Calculated properties

| formula | system | method | remark | result |
|---|---|---|---|---|
| amorphous HfO2 with 6.7 OH per nm² | reaction C3H4F3S* → C3H3F3 + S* + H* at a full inhibitor layer of CF3C2H4SH (bound by CF3C2H4SH + OH* → C3H4SF3* + H2O; 3.3 per nm²), 1.19 nm² cell | r2SCAN+rVV10 | one patch of a glass that a learned potential made | newly formed H-O bond length in the product 0.97 Å |
| pristine TiN(100) | reaction Mo(cht)(CO)3 → Mo(cht)(CO)2* + CO* (and then CO leaves to the gas; Mo(cht)(CO)3 = tricarbonyl(cycloheptatriene)molybdenum) at a full inhibitor layer of pyridine (bound by pyridine → C5H4N* + ½ H2; 4.5 per nm²), less one molecule per cell,, 1.78 nm² cell, gas at 10 Pa | transition-state theory on optB88-vdW//r2SCAN+rVV10 | not checked against measurements; a spectator ligand has slipped on or left its metal; an unconfirmed saddle; its electronic state is in doubt; with estimated vibrations | log10 of the net turnover frequency in s⁻¹ at 150 °C, neglecting competing reactions -16.1; log10 of the net turnover frequency in s⁻¹ at 250 °C, neglecting competing reactions -13.7; log10 of the net turnover frequency in s⁻¹ at 350 °C, neglecting competing reactions -12.0 |
| amorphous SiO2 surface with an OH density of 4.1 nm⁻² | reaction O-H* + Cu(dmap)2 → O-Cu(dmap)* + Hdmap (Cu(dmap)2 = bis(1-dimethylamino-2-propoxo)copper) at a full inhibitor layer of (dimethylamino)trimethylsilane (bound by SiMe3(NMe2) + H* → SiC3H9* + C2H7N; 2.8 per nm²), less one molecule per cell,, 1.45 nm² cell | ωB97M-V//r2SCAN+rVV10 | not checked against measurements; an unconfirmed saddle; one patch of a glass that a learned potential made; the slab has a lower form | apparent barrier (transition state vs. separated reactants) -0.46 eV; activation barrier relative to the adsorbed state 0.80 eV |
| bare Ru(0001) | reaction C3H4F3S* → C3H4F3* + S* at a full inhibitor layer of CF3C2H4SH (bound by CF3C2H4SH → C3H4SF3* + ½ H2; 5.7 per nm²), 1.57 nm² cell | transition-state theory on optB88-vdW//r2SCAN+rVV10 | r2SCAN+rVV10 missed its lab check on layers' densities and losses; the products may lie far above their lowest places; with estimated vibrations | common logarithm of the rate coefficient for the reverse process (per second) at 250 °C 8.5 |
| clean W(110) surface | reaction MoCl5 → MoCl4* + Cl* at a full inhibitor layer of (3-aminopropyl)triethoxysilane (bound by APTES → SiC7H18NO2* + C2H5O*; 1.3 per nm²), 1.48 nm² cell | rev-vdW-DF2//r2SCAN+rVV10 | not checked against measurements; other bonds change too; the reference layer relaxed to a lower form | ΔE_r for forming the adsorbed products from the non-interacting reactants -4.34 eV |
| bare Cu(111) | reaction HfCl4 → HfCl3* + Cl* at a full inhibitor layer of benzoic acid (bound by PhCOOH → C7H5O2* + ½ H2; 5.4 per nm²), 1.48 nm² cell | optB88-vdW//r2SCAN+rVV10 | not checked against measurements; includes a rearrangement of the surface; the inhibitors move aside, over an unknown barrier | ΔE_r for forming the adsorbed products from the non-interacting reactants -0.12 eV |